Computed values

- trigonal SnZnSSe (P3m1), (0001) plane strained biaxially by +2%: DD-RSH-CAM theoretical minimum direct band gap 1.473 eV
- trigonal AlSBr (P3m1): HSE06+D3 theoretical minimum direct band gap 3.662 eV, energy relative to the P21/m phase 23.76 meV atom⁻¹
- orthorhombic InGa₄P₂As₃ (Imm2), -2% [010] uniaxial strain: HSE06 theoretical minimum direct band gap 1.503 eV, E(ε) − E(0) 3.825 meV atom⁻¹, uniaxial stress (+ tensile, − compressive) -2.561 GPa
- triclinic C₈H₂₆Al₂N₄ (P-1), at 1.5 GPa: vdW-DF theoretical minimum direct band gap 4.135 eV
- trigonal Zn₂SSe (P3m1): HSE06 theoretical minimum direct band gap 2.434 eV
- tetragonal ScHf₂NbO₈ (I-4m2): HSE06 theoretical minimum direct band gap 4.254 eV, harmonic mean of the directional hole effective masses 2.616 m₀
- trigonal InScAl₂N₄ (P3m1), at the lattice parameters of InGaAl₂N₄: evGW0@r2SCAN theoretical minimum direct band gap 3.017 eV
- Cd6S5Te (R3), at 6 GPa: M06-SX theoretical minimum direct band gap 2.192 eV